Nb_W+F_Se complex, two substituents on neighbouring sites, in isolated free-standing monolayer 2H-WSe₂ / DFT-HSE06 (remark: such sites, shapes and spins missed their lab check) / overall spin moment when the charge is 0: 0.0 μ_B / Nb–F bond length to the nearest neighbor (q = 0): 2.25 angstrom / Nb Bader charge, charge state 0: 1.54 e / F–W bond length to the nearest neighbor (q = 0): 2.20 angstrom / F Bader charge, charge state 0: -0.76 e / overall spin moment when the charge is -1: 1 μ_B
theta-alumina, Ga_Al-Mg_Al, charge +1, spin 1, on the Al site with 4 O at a mean 1.77 Å and the Al site with 6 O at a mean 1.93 Å, about C1 symmetry, nucleus: O with 3 Al at 1.77 to 1.87 Å, 2.63 Å from the atom with the most spin / PBEsol on HSE06 geometries / ¹⁷O hyperfine coupling (Axx + Ayy + Azz)/3: -3.46 MHz / anisotropic ¹⁷O hyperfine coupling constant b (A∥ = a + 2b): -6.08 MHz / ¹⁷O quadrupole coupling constant: 2.90 MHz / spin-up minus spin-down electron count in the atom's Voronoi cell: 0.076 electrons
a-In–Ga–Zn–O with cation ratio In:Ga:Zn = 1:1:4, O atom (neighbours Zn at 1.95 Å (which has 4 O), In at 2.12 Å (4 O), In at 2.15 Å (4 O), Zn at 2.26 Å (4 O); 2.56 Å from the defect) at an O vacancy (charge 0; the missing O was bonded to 1 In, 1 Ga and 2 Zn; nearest metals Ga at 1.6 Å, Zn at 1.7 Å, In at 2.1 Å, Zn at 2.6 Å and Ga at 3.3 Å) / DFT-r2SCAN (remark: such values missed their lab check; a learned potential made the glass) / nuclear quadrupole coupling constant C_Q of ¹⁷O: -2.89 MHz / electric-field-gradient (EFG) asymmetry η: 0.79
bare Rh(111), surface Rh atom (bonded to 9 Rh, and to C of the adsorbate; 0.1 Å above the adsorbate-free surface's top heavy atom) beside reacted RuCp2 (split into C5H5Ru (on Rh) and C5H5 (on Rh)), coverage 1.01 per nm² / RPBE ΔSCF on r2SCAN+rVV10 geometries (remark: its lab check passed, but had no case like this; other products may be lower) / BE(Rh 3d5/2) relative to the Fermi edge with single-line experimental calibration: 307.04 eV / Rh 3d5/2 relative binding energy (substrate line set to zero): -0.18 eV
Si-O bond breaking by HF(aq) in SiO₂ modeled as a SiF₃-OSi(OH)₃ cluster, no further explicit waters, etchant at 1 mol/L, associative path / ωB97M-V/C-PCM//B3LYP-D4 (remark: this method missed its lab check; no saddle was found, so a constrained structure stands in for it) / free energy of the second transition state (Si–O bond breaking) relative to the isolated reactants at 25 °C: 20.7 kJ mol⁻¹
baddeleyite-type hafnium oxide, In_Hf-V_O, charge -3, on the O site with 3 Hf at 2.04 to 2.14 Å / DFT-r2SCAN (remark: the vacancy's electrons may be shared out unevenly) / Bader charge of one Hf atom 4.3 Å from the defect center: 2.65 e
decomposition of surface-bound CH₂NCH₂ to surface-bound CH₂NCH and hydrogen adatom on Pt(111) / optB88-vdW//rev-vdW-DF2 (remark: not checked against measurements) / reaction energy for separately adsorbed reactants and products: 0.03 eV
amorphous In-Ga-Zn oxide (In:Ga:Zn = 2:1:3), O atom (bonded to 2 In and 1 Ga; 3.60 Å from the defect) at interstitial H (charge -1; as a hydroxyl; nearest metals Ga at 2.3 Å, Zn at 2.6 Å, Ga at 2.6 Å, In at 2.8 Å and In at 2.8 Å) / DFT-r2SCAN (remark: such values missed their lab check; a learned potential made the glass; metals trap two of the electrons, and in HSE06 such forms are almost never as stable as charge +1; includes a lasting rearrangement of the glass) / nuclear quadrupole coupling constant C_Q of ¹⁷O: 4.20 MHz / electric-field-gradient (EFG) asymmetry η: 0.21